Computed values

- C vacancy near the interface of SiO2 on the (0001) and (000-1) faces of 4H-SiC, 3.1 Å into the 4H-SiC from interface 2, the C face, (000-1), of 4H-SiC against SiO2, at a site bonded to 4 Si: TASK (remark: one site in one model; shallow levels aren't counted; the carrier is trapped on other atoms nearby) thermodynamically stable charge state with E_F at the 4H-SiC valence band maximum 2 e, stable defect charge in the n-type limit (E_F = E_CBM) of 4H-SiC -2 e